Calculated properties

AlNaSi (P4/nmm), (001) surface plane, sites: 1 by RPA, on RPBE's structures → RPA adsorption energy of OH -0.17 eV